At the B3LYP-D4/C-PCM with 12 explicit outer waters level, [PbF3]⁻ in aqueous solution (trigonal-pyramidal geometry, singlet state) shows an average lead–fluorine bond length of 2.266 Å, a number of hydrogen bonds donated to outer-sphere water molecules of 0.00 and a number of H-bonds accepted by the solute from the outer waters of 6.